substitutional magnesium impurity on a host site 4.5 Å below the stepped (211) face of rhodium | BEEF-vdW on rescaled rev-vdW-DF2 geometries (remark: the same calculation in rev-vdW-DF2 missed its lab check on pure metals) | substitution energy of Mg for Rh relative to bulk Mg and bulk Rh: -0.68 eV
MgO (space group Fm-3m), Li-on-Mg substitution next to a N-on-O substitution, charge -1, spin 1/2, about C4v symmetry, nucleus: N with 5 Mg at 2.10 to 2.14 Å and 1 Li at 2.23 Å, part of the defect and with the most spin | PBEsol on HSE06 geometries | ¹⁴N isotropic hyperfine coupling constant: 14.2 MHz | nitrogen-14 anisotropic hyperfine parameter (A∥ − a)/2: 32.8 MHz | ¹⁴N NQCC: 6.37 MHz | local spin population from Voronoi analysis: 0.730 electrons
clean nickel (111) surface, ordered monolayer of the phosphonic acid C11H26NO3P (R-PO(OH)2 → RPO3H* + ½ H2, R = 11-aminoundecyl), surface density 3.21 molecules per nm², 1 in each cell | rev-vdW-DF2 (remark: this kind of calculation missed its lab check) | film thickness from the topmost atom of the uncoated substrate to the topmost atom of the monolayer, ignoring hydrogen: 11.3 Å
α-cristobalite SiO2(101) with 4.9 single silanols per nm², band of the O-H stretch of weakly hydrogen-bonded OH bonded to Si (the lower in wavenumber of 2 such; one mode per cell) at the reacting site before the step O-H* + Hf(OEt)4 → O-Hf(OEt)3* + EtOH, 1.6 nm² cell | PBEsol (remark: not checked against measurements; rough, from few k-points) | total in-plane IR intensity per cell (both components added): 540 km/mol
wurtzite GaN (space group P63mc), Li on Ga's site next to O on N's site, charge 0, spin 1/2, about Cs symmetry, nucleus: N with 4 Ga at 1.95 Å, 3.0 Å from the atom with the most spin | PBEsol on HSE06 geometries | ¹⁴N isotropic hyperfine coupling constant: 2.45 MHz | nitrogen-14 anisotropic hyperfine parameter (A∥ − a)/2: 2.76 MHz | ¹⁴N NQCC: 0.30 MHz | local spin population from Voronoi analysis: 0.052 electrons
HfSiO4 (space group I41/amd), La on Hf's site next to La on Hf's site, charge 0, spin 1, about C1 symmetry, nucleus: O with 1 Si at 1.60 Å, 1 Hf at 2.11 Å and 1 La at 2.52 Å, 7.0 Å from the atom with the most spin | DD-PBE0 on HSE06 geometries (remark: the defect's images may have set the spin's place) | isotropic hyperfine parameter a for ¹⁷O: -6.60 MHz | A_dip(¹⁷O) (A∥ = A_iso + 2A_dip): -15.3 MHz | quadrupolar coupling constant χ of oxygen-17: 3.99 MHz | local spin population from Voronoi analysis: 0.178 electrons
amorphous In-Ga oxide (In:Ga = 3:1), O atom (bonded to 3 In; to 4 In without the defect; 3.48 Å from the defect) at an O vacancy (charge +2; the missing O was bonded to 2 In and 1 Ga; nearest metals In at 2.3 Å, Ga at 2.3 Å, In at 2.4 Å, Ga at 3.2 Å and In at 3.4 Å) | r²SCAN (remark: such values missed their lab check; a learned potential made the glass; includes a lasting rearrangement of the glass) | ¹⁷O NMR quadrupolar coupling parameter C_Q: 4.36 MHz | quadrupolar asymmetry parameter ηQ: 0.79
BiSbTe3 (space group P2/m), Si on Te's site, an ordered alloy, on the 2n site with 1 Sb + 2 Bi neighbours at a mean 3.04 Å, in the growth that favours it most, with chemical potentials relative to the elements of -0.1 eV for Si and -0.22 eV for Te | r²SCAN+rVV10 with HSE06 band edges (remark: an unsure finite-size correction; not checked against measurements) | defect formation energy at the valence band maximum (q = 0): 2.13 eV | defect formation energy at the valence band maximum (q = -2): 2.47 eV | E_form (EF at midgap): 1.86 eV
amorphous In-Ga-Zn oxide (In:Ga:Zn = 10:1:1), In atom (bonded to 6 O at 2.09 to 2.31 Å) (the lower in coupling of 2 such), defect-free, quenched sample 5 | r²SCAN (remark: such values missed their lab check, which had only other elements; a learned potential made the glass) | C_Q(¹¹⁵In): -172 MHz | quadrupolar asymmetry parameter ηQ: 0.34
thermal RuAl ALD (substrate: Al/Ru-terminated RuAl(110), first pulse: Ru3(CO)12, second pulse: Al(CH3CH(CH2)CH3)3), doses: 10 Pa for 2 s then 100 Pa for 10 s, with 5 s purges | a mean-field microkinetic model on RPBE//rev-vdW-DF2 (worse than guessing on published processes) (remark: this model missed its lab check; growth from the precursor alone may be false; the model has no sink for the precursor's carbon, so any that stays limits growth; unlimited, CVD-like growth from an endless supply of gas, off the film's composition, with solid C favoured) | net Al gain per ALD cycle at a substrate temperature of 100 °C: 0.00 atoms/nm² | net Ru gain per ALD cycle at a substrate temperature of 100 °C: 21 atoms/nm² | net Al gain per ALD cycle at a substrate temperature of 300 °C: 0.43 atoms/nm² | net Ru gain per ALD cycle at a substrate temperature of 300 °C: 95000 atoms/nm² | net Al gain per ALD cycle at a substrate temperature of 400 °C: 0.29 atoms/nm² | net Ru gain per ALD cycle at a substrate temperature of 400 °C: 140000 atoms/nm²
amorphous indium gallium zinc oxide with an atomic ratio of In:Ga:Zn = 4:1:1, O atom (bonded to 1 In, 1 Ga and 1 Zn; 3.36 Å from the defect) at an O vacancy (charge 0; the missing O was bonded to 3 In and 1 Zn; nearest metals In at 1.9 Å, In at 2.2 Å, Zn at 2.5 Å, In at 2.6 Å and Ga at 3.2 Å) | r²SCAN (remark: such values missed their lab check; a learned potential made the glass) | ¹⁷O NMR quadrupolar coupling parameter C_Q: 4.60 MHz | quadrupolar asymmetry parameter ηQ: 0.41
Ca-doped Σ7 (321)[-111] symmetric tilt grain boundary in bcc Mo, 1 solute atom per 0.93 nm² | PBEsol (remark: the same calculation in r2SCAN missed its lab check) | impurity segregation energy from substitutional solution in bulk molybdenum, energetically most favourable site (negative if bound): -1.61 eV
Ti2N (space group P42/mnm), vacancy-mediated migration of vanadium, Ti-site substitutional–vacancy pair, vacancy also on the Ti site | RPBE on r²SCAN geometries | local magnetic moment on V in the transition state: 1.04 μ_B
one Br atom on suspended single-layer 1H-MoS2 with one upper-face S replaced by O | r²SCAN+rVV10 (remark: r2SCAN+rVV10 missed the one such barrier measured; bonds of the sheet break open; new bonds form within the sheet; the atom probably desorbs more easily than it passes) | above-to-below crossing barrier from the landing site: 8.46 eV | permeation barrier from below, referenced to the landing site: 8.60 eV
Ta (space group Im-3m), dissolved Rh | RPBE on r²SCAN geometries (remark: the same calculation in r2SCAN missed its lab check on differences between solutes) | equilibrium activation energy for diffusion by the vacancy mechanism, relative to its most stable site: 4.26 eV
clean Si(111)-2×2 with adatoms, band of the Si-Si stretch of SiH bonded to two Cl and Si (mixed with the symmetric Si-Cl stretch of Cl bonded to Si; motion of the slab's own bonds; one mode per cell) at the reacting site after the step SiH2Cl2(g) → SiHCl2* + H* (at an adatom and the nearest rest atom (bare Si and bare Si)), 1.5 nm² per periodic cell | r²SCAN+rVV10 (remark: the product may have lower forms; less sure, as it couples to atoms that were held) | contrib. of named motion to band: 36 %
interstitial O near the interface of HfO2/SiO2 on Si(001), 0.6 Å into the Si from interface 1, the upper (001) face of Si against SiO2, bonded to 2 Si at charge 0, bonded to 2 Si at charge -2, Fermi level at the VBM of Si, against O2 molecules | HISS (remark: one site in one model; its rebonding leaves an atom further out short of a bond; not converged with the cell's size; its depth differs with its charge; not checked against measurements) | E_form(q = -1): -0.70 eV
m-ZrO2, F-on-O substitution next to a Nb-on-Zr substitution, charge +1, spin 1/2, on the O site with 3 Zr at a mean 2.09 Å, about C1 symmetry, nucleus: Nb with 6 O at 1.99 to 2.22 Å and 1 F at 2.23 Å, part of the defect and with the most spin | PBEsol on HSE06 geometries (remark: transition-metal guests' couplings missed their lab check; the orbital term is left out, and may be large) | anisotropic hyperfine constant b of ⁹³Nb (A∥ = a + 2b): -98.2 MHz
anatase TiO2, Y-on-Ti substitution next to the H interstitial, charge +1, spin 1/2, about Cs symmetry, nucleus: O with 3 Ti at 1.92 to 1.99 Å, 2.69 Å from the atom with the most spin, mean of 2 alike | HSE06 (remark: a lower, rearranged state exists) | isotropic hyperfine parameter a for ¹⁷O: -9.48 MHz | A_dip(¹⁷O) (A∥ = A_iso + 2A_dip): -6.30 MHz | local spin population from Voronoi analysis: 0.035 electrons | local s-channel spin population (PAW-sphere projection): 0.001 electrons | atomic p spin population ρp (PAW sphere): 0.032 electrons
Y-doped antipolar Pbca HfO2 (Y on 6.25% of cation sites, compensating vacancies on 1.56% of O sites) with the dopants filling adjacent cation planes normal to the polar-phase c axis one after another, relaxed lattice, Hf30Y2O63 simulation cell | r²SCAN+rVV10 | V per cation: 33.23 Å³
amorphous Ga-Zn-O with Ga:Zn = 5:1, O atom (bonded to 1 Ga and 2 Zn; 2.79 Å from the defect) at an O vacancy holding one H (charge -1; as H on metal; the missing O was bonded to 3 Ga; nearest metals Ga at 1.6 Å, Ga at 2.1 Å, Ga at 2.2 Å, Zn at 3.2 Å and Ga at 3.6 Å) | LAK on r²SCAN geometries (remark: such values missed their lab check; a learned potential made the glass; metals trap two of the electrons) | ¹⁷O NMR quadrupolar coupling parameter C_Q: 4.55 MHz
Co diffusion within the Σ5 symmetric tilt grain boundary with (210) boundary plane and [001] tilt axis in fcc Cu | PBEsol (remark: the same calculation in r2SCAN missed its lab check) | activation energy Q for diffusion parallel to [001], incl. any defect formation: 0.97 eV | activation energy Q for diffusion parallel to [1-20], incl. any defect formation: 0.99 eV | minimum activation energy over directions, referenced to bulk diffusion: -1.39 eV | Qgb,min − Q_bulk + E_seg: -1.38 eV
vacancy-compensated Be-doped Pca2₁ ZrO2, Be on 3.12% of cation sites and vacancies on 1.56% of O sites, (111)-oriented film at 0% biaxial strain, single Zr31BeO63 special quasirandom structure, lowest unconstrained polarization-switching path found for 32 formula units | PBEsol (remark: not checked against measurements) | polarization switching barrier: 19.0 meV per formula unit
Ru(0001), with a full layer of H in fcc hollows, N atom (in C16H40N4Ta, which has no bond to the surface; bonded to H, 2 C and Ta) of reacted Ta(NtBu)(NEt2)3 (turned into C16H40N4Ta (with H from the slab, with no bond to the surface)), coverage 0.63 per nm² | r²SCAN+rVV10 (remark: other products may be lower) | bonded N–H distance: 1.04 Å | bonded N–C distance: 1.50 Å | bonded N–Ta distance: 2.22 Å | perpendicular height above the outermost heavy atom of the adsorbate-free substrate: 3.7 Å